Calculated properties

ordered Hf<sub>0.5</sub>Ti<sub>0.5</sub>O<sub>2</sub> (#119), neutral Ti vacancy, 30-atom supercell, referenced to the pure elements; PBEsol; formation energy 15.8 eV
ordered Hg<sub>0.5</sub>Zn<sub>0.5</sub>S(11-20) surface (#160), film 8.1 angstroms in thickness; PET-OMat-S (machine-learned potential); surface energy 0.2 J/m²
L12 Zn<sub>3</sub>Mn, neutral interstitial H atom, 32-site supercell; PBE (remark: not the ground state); density of states within about 0.4 eV of the Fermi level 0.525 states/eV per atom; spin polarisation near the Fermi level -26.61 %; net spin moment of the cell 21.46 μB; largest spin moment on one atom 2.969 μB
platinum palladium silicide (PtPdSi<sub>2</sub>) (#26), (010) slab, film 12.2 angstroms in thickness; PET-OMAD-S (machine-learned potential); surface energy 2.1 J/m²
Al<sub>2</sub>O<sub>3</sub> (alumina) (#152), (0001) slab, film 11.0 angstroms in thickness; HSE06@PBE; ionization potential 8.4 eV
MgMnS2 (Cm); WC (remark: not the ground state); calculated band gap 0.3 eV
Ge<sub>3</sub>Si<sub>8</sub>P (#8), well-separated dopants; PBEsol; calculated gap between filled and empty levels 0.000 eV
HfTe<sub>3</sub> (hafnium tritelluride) (#11), free-standing 2D crystal, layer number N = 1; PBE+D3(BJ); formation energy -0.5 eV per atom
ordered Sn<sub>0.5</sub>Si<sub>0.4</sub>Ge<sub>0.1</sub> (#160); PBEsol; formation energy 0.2 eV per atom
MoTaS<sub>2</sub>Se<sub>2</sub> (#156), Bi atom occupying a Se lattice site (next to 3 Mo), on 1 of 8 sublattice sites; optB88-vdW; density of states within about 0.4 eV of the Fermi level 0.521 states/eV per atom
lead germanide (PbGe) (#216), (110) slab, film 6.8 angstroms in thickness; PBE; work function 4.6 eV
rutile germanium dioxide(100) surface (#136), film 11.1 angstroms in thickness; HSE06@PBE; calculated smallest direct gap 3.816 eV [experiment: bulk GeO2 (rutile, P42/mnm): band gap = 4.68 eV]